Calculated properties

* fluorinated m-HfO₂(001) with 7.6 bridging F/nm², N atom (bonded to N and O) of intact adsorbed N2O, adsorbed at a surface density of 0.95 × 10¹⁴ per cm²: PBEsol ΔSCF on r²SCAN+rVV10 geometries (remark: its lab check passed, but had no case like this; one of several forms of this termination; the surface is metastable, as it has a lower form; less sure, as electrons probably drifted into a level that the hole pulls down) N 1s binding energy (referenced to the vacuum level of the adsorbate-free surface, calibrated to one measured line) 411.49 eV
* Zr substituting for one Ti atom at a depth of 1.3 Å in Al-terminated Al₃Ti(110): rev-vdW-DF2 (remark: this method missed its lab check on pure metals) energy to replace one titanium atom with zirconium using the elemental solids as reservoirs -0.15 eV, solute segregation energy (zero at the corresponding site 4.0 Å deep, negative where this site is more stable) -0.03 eV
* H-free amorphous silicon oxycarbide with 9 at.% C (Si₄₂C₁₀O₆₄ model), reaction Si-O + H2S → Si-SH + H-O of one molecule with one Si-O bond, attack on Si bonded to 3 O and 1 C, cleaving one typical 1.67 Å bond to O that bridges 2 Si at 131°: r²SCAN+rVV10 (remark: the glass is a bond-switching model; other bonds change too; the highest of 2 saddles; rough, as the saddle's unstable mode wasn't resolved) zero-point energy (ZPE) contribution to the transition state energy, referenced to the isolated molecule and the empty glass 0.15 eV
* gas-phase protolysis TiH(CH3)Cp2 + H2 → TiH2Cp2 + CH4: PW6B95-D3(BJ)//ωB97X-D3(BJ) (remark: the same calculation in ωB97M-V missed its lab check on activation energies; part of the path wasn't followed, so the barrier may be higher) H(TS) − H(separated reactants) at 298 K on the singlet (S = 0) surface 33.3 kJ mol⁻¹
* ordered GeSe₀.₂₅S₀.₇₅ (P1̄), Ge-site Gd, ordered-alloy cell, site 2i, S coordination number 3, mean interatomic distance to these S atoms 2.44 Å: DD-RSH-CAM minimum Gd–S interatomic distance in charge state +1 2.76 Å, Gd displacement from the ideal lattice site, charge state +1 0.49 Å
* monoclinic zirconium oxide (P2₁/c), pair made of a missing O atom and Zr-site Sr, charge -1, spin 1/2, on the O site with 3 Zr at a mean 2.09 Å, about C1 symmetry, nucleus: Zr with 7 O at 2.04 to 2.29 Å, 3.53 Å from the atom with the most spin: r²SCAN on HSE06 geometries Voronoi atomic spin population ρ 0.006 electrons
* gaseous Ir(CH3)2F4: ωB97X-D3(BJ) molecular dipole moment 1.01 D
* step H₂O* + I* -> HI* + OH* over Al-terminated D0₂₃ ZrAl₃(110): harmonic transition-state theory on r²SCAN+rVV10//rev-vdW-DF2 (remark: the same calculation in rev-vdW-DF2 missed its lab check on barriers) log10 of the forward reaction rate per site in s⁻¹ at unit coverages and 200 °C 4.3, log10 of the forward reaction rate per site in s⁻¹ at unit coverages and 300 °C 5.6, log10 of the forward reaction rate per site in s⁻¹ at unit coverages and 400 °C 6.6, log10 kb (s⁻¹ per site, unit coverages) at 300 °C 10.0
* amorphous indium gallium zinc oxide with an atomic ratio of In:Ga:Zn = 2:3:1, O atom (bonded to 3 Ga; 3.64 Å from the defect) at an O vacancy with one H 3.9 Å away (charge -1; as H on metal; the missing O was bonded to 1 In, 2 Ga and 1 Zn; the metals nearest to the vacant site are Zn at 1.5 Å, Ga at 1.8 Å, Ga at 2.1 Å, Zn at 2.6 Å and In at 3.6 Å): r2SCAN (remark: such values missed their lab check; a learned potential made the glass; metals trap two of the electrons, and in HSE06 such forms are almost never as stable as charge +1) ¹⁷O quadrupole coupling C_Q (eQV_zz/h) 5.04 MHz, ηQ 0.88
* amorphous In-Ga-Zn oxide (In:Ga:Zn = 1:3:6), In atom (bonded to 5 O; 3.96 Å from the defect) at an O vacancy with one H 2.9 Å away (charge -1; as H on metal; the missing O was bonded to 1 Ga and 2 Zn; the metals nearest to the vacant site are Ga at 1.5 Å, Zn at 1.7 Å, Zn at 1.8 Å, Zn at 2.7 Å and Ga at 3.3 Å): LAK on r²SCAN geometries (remark: such values missed their lab check, which had only other elements; a learned potential made the glass; metals trap two of the electrons, and in HSE06 such forms are almost never as stable as charge +1) quadrupole coupling constant C_Q of ¹¹⁵In 191 MHz
* gaseous GeMe3(NCO), name: (isocyanato)trimethylgermane: G0W0@ωB97X-D3(BJ)//ωB97X-D3(BJ) binding energy of occupied level 7 counted down from the HOMO, degenerate levels counted once 15.3 eV, binding energy of occupied level 8 counted down from the HOMO, degenerate levels counted once 16.7 eV, binding energy of occupied level 9 counted down from the HOMO, degenerate levels counted once 18.7 eV
* tungsten diselenide (WSe₂), knocked-on selenium atom, 2H polytype, bonded to 3 W, 150-atom supercell at 0 K, r2SCAN+rVV10 lattice, recoil along [0.8 -1 0.2 -0.14], 60° off a bond direction, passing 1.5 Å from the Se atom 3.0 Å ahead: r²SCAN molecular dynamics (remark: not checked against measurements) E_stored (relaxed defects, E_PKA = 15.7 eV) 6.76 eV, E_stored (relaxed defects, E_PKA = 17.2 eV) 6.83 eV
* bulk solid CuCl (F-43m), etch reaction CuCl(s) + 2 CO(g) → CuCl(CO)2(g): rev-vdW-DF2//r²SCAN+rVV10 (remark: only r2SCAN+rVV10 has a lab check's verdict) net reaction energy per atom removed -0.31 eV
* H/AlN(0001), with the reaction site excluded from the H coverage, reaction GaCl(g) + NH2* → NH(GaHCl)* (insertion in a surface bond) at a surface Al atom, fractional H surface coverage 0.75, Al-H at a neighbouring site, slab supercell with 1.00 nm² surface area per side: transition-state theory on ωB97M-V//r²SCAN+rVV10 (remark: not checked against measurements; a lower path may exist; the surface rearranged as it relaxed) log10(rate/s⁻¹) per free site from the gas at 1 Torr, 1100 °C -0.3, log10(rate/s⁻¹) per free site from the gas at 1 Torr, 1350 °C 0.1, log10(rate/s⁻¹) per free site from the gas at 1 Torr, 1600 °C 0.5, log₁₀ of the first-order rate constant for reaction from the adsorbed state, in s⁻¹, at 1100 °C 3.0, log₁₀ of the first-order rate constant for reaction from the adsorbed state, in s⁻¹, at 1350 °C 4.6, log₁₀ of the first-order rate constant for reaction from the adsorbed state, in s⁻¹, at 1600 °C 5.7
* amorphous SiO2 with 4.1 OH per nm², band of the C-C stretch of CH2 bonded to C and Si (mixed with the C-C stretch of CH3 bonded to C; rock of CH3 bonded to C; one mode per cell) at the reacting site after the step O-H* + Si(nPr)(OMe)3 → O-Si(nPr)(OMe)2* + MeOH, 1.5 nm² cell: rev-vdW-DF2 (remark: such values missed their lab check in r2SCAN+rVV10; one small patch, and a learned potential made the glass; the product may have lower forms) harmonic vibrational wavenumber ν̃ 886 1/cm
* ligand exchange [Zn(H₂O)₆]²⁺ + C₆H₈N₃O₂⁻ ⇄ [Zn(C₆H₈N₃O₂)(H₂O)₃]⁺ + 3 H₂O in aqueous medium, ligand, in any protonation state: L-histidinate: PBE0-D3(BJ)/SMD//B3LYP-D4 with no outer waters (remark: the same calculation in ωB97M-V/SMD missed its lab check; the method's mean absolute error on like measurements is 10.0 log units) log stability constant (log₁₀ K) at 25 °C 18.9
* gaseous ZnMe(NiPr2), name: (diisopropylamido)(methyl)zinc: G0W0@ωB97X-D3(BJ)//ωB97X-D3(BJ) (remark: not checked against measurements) binding energy of occupied level 8 counted down from the HOMO, degenerate levels counted once 12.5 eV, binding energy of occupied level 9 counted down from the HOMO, degenerate levels counted once 13.4 eV, binding energy of occupied level 10 counted down from the HOMO, degenerate levels counted once 13.7 eV, binding energy of occupied level 11 counted down from the HOMO, degenerate levels counted once 14.1 eV, binding energy of occupied level 12 counted down from the HOMO, degenerate levels counted once 14.2 eV, binding energy of occupied level 13 counted down from the HOMO, degenerate levels counted once 15.1 eV
* amorphous In-Ga oxide (In:Ga = 1:1), O atom (bonded to 1 In and 2 Ga; 3.65 Å from the defect) at an O vacancy with one H 2.1 Å away (charge -1; as H on metal; the missing O was bonded to 1 In and 2 Ga; the metals nearest to the vacant site are Ga at 1.4 Å, In at 1.7 Å, Ga at 2.5 Å, Ga at 3.4 Å and Ga at 3.4 Å): HSE06 on r²SCAN geometries (remark: such values missed their lab check; a learned potential made the glass; the structure isn't a minimum in HSE06; metals trap two of the electrons, and in HSE06 such forms are almost never as stable as charge +1) ¹⁷O quadrupole coupling C_Q (eQV_zz/h) 6.52 MHz
* zircon-type ZrSiO₄, pair made of H in an interstitial position and a missing O atom, charge 0, spin 1/2, about Cs symmetry, nucleus: Zr with 7 O at 2.14 to 2.29 Å, with the most spin: PBEsol on HSE06 geometries (remark: not checked against measurements; this charge is never the stable one) ⁹¹Zr quadrupole coupling constant CQ 13.4 MHz
* Ru(CO)₄ on Si-precovered (14.4 Si/nm²) Ru/Si-terminated CsCl-type RuSi(110), simulation cell of 0.97 nm² in the surface plane: RPBE//rev-vdW-DF2 (remark: the same calculation in rev-vdW-DF2 missed its lab check on clean surfaces; an adsorbed state may be short-lived) surface binding energy of the adsorbate, Eb (negative if bound) -0.81 eV
* SiF₃CH₃(ads) → CH₃(ads) + SiF₃(ads) on ZrSi₂(021) (Si termination, axis order c < a < b): r²SCAN+rVV10//rev-vdW-DF2 (remark: the same calculation in rev-vdW-DF2 missed its lab check) energy barrier for the surface reaction from the adsorbed initial state 1.45 eV, transition-state energy relative to the gas-phase reactant 1.13 eV
* cubic Y2O3 (Ia-3), Ca on Y's site next to Ge on Y's site, charge 0, on the Y site with 6 O at 2.25 to 2.33 Å, atom: Ca with 6 O at 2.27 to 2.62 Å, part of the defect: r²SCAN ΔSCF (remark: such values missed their lab check, which had only other elements) Ca 2p BE shift referenced to the calcium-on-yttrium defect with charge -1 0.47 eV, initial-state Ca 2p binding-energy shift with respect to the Ca_Y defect with charge -1 0.51 eV, final-state screening term in ΔEB(Ca 2p) relative to Ca_Y(q = -1) -0.04 eV
* surface reaction CHNH* → CH* + NH* on the Si termination of HfSi(210) indexed with b < c < a: RPBE//rev-vdW-DF2 (remark: not checked against measurements) ΔE_rxn (species adsorbed separately) -0.93 eV
* ZrAl (Cmcm), antisite mixing between the sublattices, chemical long-range order 0.00 on a scale from 0 for random to 1 for ordered, stationary atoms, mean over directions: PBEsol + Kubo-Greenwood (remark: not checked against measurements; the lattice partly rebuilt itself on relaxing; a cell changed shape, which a film might not allow) electrical resistivity in the T → 0 limit 175 uOhm cm
* W_Cu substitutional defect at the Σ5(310)[001] STGB in fcc Cu, GB coverage: 1 W/(0.20 nm²), loading: tension along the GB normal, T: 0 K, lateral lattice: fixed, bicrystal: 40 sites, min. width: 3.6 Å, GB spacing: 12 Å, strain reference: clean bicrystal length: r2SCAN (remark: not fully relaxed) max. cavity radius r_max (to nearest nucleus, ε = 21%) 2.6 Å, maximum interatomic lateral slip at 21% strain 1.3 Å
* gaseous B(CF3)3, name: tris(trifluoromethyl)borane: binary-encounter-Bethe (BEB) theory on G0W0 levels//ωB97X-D3(BJ) (remark: this method missed its lab check) peak total electron-impact ionisation cross-section 15.9 Å²
* IGZO (InGaZnO₄) (P2/m), pair made of H in an interstitial position and O-site N, cations ordered, O site, first shell of 2 Ga + 2 Zn with mean distance 2.03 Å, m_tot = 1 μB at q = +1 and 0 μB at q = 0, metastable (not lowest-energy) state at q = 0: DD-r²SCAN (remark: one charge is never the lowest (negative U); the pair isn't bound at some charges) (+/0) level relative to the valence band maximum 2.11 eV, (+/0) level's depth below the conduction band minimum 1.97 eV
* H loss from SiH₂Br₂* to give SiHBr₂* and H* on the Si-terminated (101̄1) facet of hexagonal-phase MoSi₂: harmonic transition-state theory on RPBE//rev-vdW-DF2 (remark: the surface itself rearranges; a bond is so stretched that an adsorbate may be little more than its pieces; the saddle is mainly another motion than the bond's breaking; further bonds break past the saddle) log10 kb (s⁻¹ per site, unit coverages) at 300 °C 5.0
* cubic BN (F-43m) containing 1.3×10²¹ cm⁻³ substitutional Cd on B sites (1.56% site fraction), neutral dopants in a periodic supercell, undoped r2SCAN lattice parameters, without SOC: r2SCAN (remark: not checked against measurements; the valence band edge is ill-defined) calculated VBM-referenced mean energy of the in-gap impurity band (IB) for majority spin 0.41 eV, calculated in-gap impurity band minimum above the VBM (majority spin) 0.31 eV, calculated in-gap impurity band (IB) upper edge for majority spin (VBM = 0) 0.52 eV, filling fraction of the dopant-induced majority-spin band in the gap 100 %, Cd character of the majority-spin in-gap impurity band 18 %, projection of the spin-up (majority) in-gap impurity band onto the atoms adjacent to Cd 40 %
* dissociation of adsorbed TaF into adsorbed Ta and F on the Si-terminated TaSi₂(101̄2) surface precovered with 2.6 SiCl per nm², simulation cell of 1.53 nm² in the surface plane: r²SCAN+rVV10//rev-vdW-DF2 (remark: this method puts whole depositions too far uphill) ΔE_rxn (species adsorbed separately) 1.50 eV
* strontium- and silicon-codoped wurtzite AlN, with 8.33% and 8.33% of cation sites occupied, respectively, cell relaxed to zero stress, single Al₄₀Sr₄Si₄N₄₈ SQS, lowest-energy polarization inversion path found with no imposed uniformity, 48 f.u.: HSE06 on r²SCAN+rVV10 geometries calculated E_gap (at the transition state) 3.58 eV
* a 4-atom In cluster on monolayer 1T-PtSe2, unreacted with the surface: r²SCAN+rVV10 in VASP (remark: this method missed its lab check) total energy difference, heaped or upright configuration minus flat-lying configuration 0.60 eV